Compound & Space group & Method & Theoretical electronic band gap [eV] \\
\hline
Ag8In8AsTe7Se8 & C2, No. 5 & HSEsol & 0.00 \\